Computed values

With transition-state theory on rev-vdW-DF2//r²SCAN+rVV10 (no better than guessing on published processes), we obtain for the initial uptake of bis(tert-butylimido)bis(dimethylamido)molybdenum with no inhibitor on bare W(110) versus amorphous Si3N4 with 4.3 NH2 and 4.3 NH per nm² (precursor at 10 Pa) (remark: this method missed its lab check on sticking probabilities; first steps on ideal surfaces, not a film's selectivity; one patch of a glass that a learned potential made; the slab has a lower form; this approach missed its lab check on selectivity; uptake on W(110) may be too high) a log10 of the uptake rate on W(110) over that on Si3N4 (150 °C) of 6.9, a log10 of the uptake rate on W(110) over that on Si3N4 (250 °C) of 7.3 and a log10 of the uptake rate on W(110) over that on Si3N4 (350 °C) of 7.6.